Computed values

compound  system  functional  remark  result
(111) face of TiN with a complete NH adlayer in the bulk-continuation nitrogen sites  reaction N-H* + MoF6 → N-MoF5* + HF, 0.93 nm² of surface per supercell  RPBE//r²SCAN+rVV10  not checked against measurements  ΔE, separated reactants → adsorbed products -0.47 eV; reaction energy from the separated reactants to the separated products -0.21 eV; gaseous product desorption energy 0.26 eV
amorphous MoO$_3$, OH coverage 4.1 nm⁻² (native MoOx model)  reaction O-H* + Ru(tmm)(CO)3 → O-Ru(CO)3(tmm·H)* (Ru(tmm)(CO)3 = tricarbonyl(trimethylenemethane)ruthenium) at a full inhibitor layer of aniline (bound by aniline + OH* → C6H6N* + H2O; 2.7 per nm²), less one molecule per cell,, 1.46 nm² of surface per supercell  rev-vdW-DF2//r²SCAN+rVV10  not checked against measurements; a structure isn't fully relaxed; one patch of a glass that a learned potential made  ΔE, separated reactants → adsorbed products -0.32 eV
amorphous HfO2 with 6.7 OH per nm²  reaction HfCl4 → HfCl3* + Cl* at a full inhibitor layer of butyl(dimethylamino)dimethylsilane (bound by SiMe2(nBu)(NMe2) + H* → SiC6H15* + C2H7N; 2.5 per nm²), 1.19 nm² cell  rev-vdW-DF2//r²SCAN+rVV10  not checked against measurements; in the adsorbed product the ligand only bridges to the surface; one patch of a glass that a learned potential made; other bonds change too  ΔE, separated reactants → adsorbed products -1.21 eV
pristine Cu(111)  reaction Ru(chd)(CO)3 → Ru(chd)(CO)2* + CO* (Ru(chd)(CO)3 = tricarbonyl(1,3-cyclohexadiene)ruthenium) at a full inhibitor layer of acetylacetone (enol) (bound by Hacac → C5H7O2* + ½ H2; 2.7 per nm²), 1.48 nm² of surface per supercell  rev-vdW-DF2//r²SCAN+rVV10  not checked against measurements; the inhibitors move aside, over an unknown barrier  ΔE, separated reactants → adsorbed products -0.60 eV
Si(100)-(2×1), with one H on each dimer atom, carrying the product of Mo(PhEt)2 → Mo(PhEt)* + PhEt (with further changes of bonds)  reaction MoH2(PhEt)* + H2 → MoH3(PhEt·H)*, 1.18 nm² of surface per supercell  rev-vdW-DF2//r²SCAN+rVV10  not checked against measurements; the precursor's own reaction is doubtful  ΔE, separated reactants → adsorbed products 0.42 eV
β-Si3N4(0001) with 6.0 Cl and 6.0 NH per nm²  reaction MoF6 → MoF5(Cl)* + F* (in which the surface's Si-Cl bond parts, with what it took from the surface in brackets), 1.50 nm² cell  HSE06-D3(BJ)//r²SCAN+rVV10 with a ωB97M-V cluster correction  not checked against measurements; a product has no bond to the surface, and might desorb  ΔE, separated reactants → adsorbed products -0.61 eV
wurtzite CoO(0001) with 5.7 bridging OH per nm² (a model of cobalt's native oxide), carrying the product of MoOF4 → MoOF3* + F*  reaction MoOF3* + H2 → MoHOF2* + HF, 1.40 nm² of surface per supercell  rev-vdW-DF2//r²SCAN+rVV10  not checked against measurements; its electronic state is in doubt; the precursor's own reaction is doubtful; this method nearly closes the oxide's gap  ΔE, separated reactants → adsorbed products 1.13 eV; gaseous product desorption energy 0.36 eV
a-SiO$_2$ with a surface OH coverage of 4.1 per nm²  reaction O-[C5H10F3Si]* + MoO2Cl2 → O-MoOCl2(O[C5H10F3Si])* at a full inhibitor layer of (dimethylamino)dimethyl(3,3,3-trifluoropropyl)silane (bound by SiMe2(C2H4CF3)(NMe2) + H* → SiC5H10F3* + C2H7N; 2.1 per nm²), 1.45 nm² of surface per supercell  r²SCAN+rVV10  not checked against measurements; one patch of a glass that a learned potential made; the slab has a lower form  ΔE, separated reactants → adsorbed products -0.36 eV